Computed values

compound, symmetry, method, bulk elastic modulus [GPa]
GaAl₃Sr₂S₄Se₄, Pm, PET-OMat-S (machine-learned potential), 32
ZnBa₂NAs, P2₁/m, PET-OMat-S (machine-learned potential), 42
HgAgLiSiSe₃Te, P1, PET-OMat-S (machine-learned potential), 34
magnesium rhodium oxide (MgRh₂O₆), P3̄1m, MACE-MPA-0 (machine-learned potential), 113